| formula | space group | theory | Bi–Po nearest-neighbor distance [angstrom] | Tl–Po nearest-neighbor distance [angstrom] |
|---|---|---|---|---|
| TlBiPo₂ | #166 | r2SCAN+rVV10 | 3.23 | 3.41 |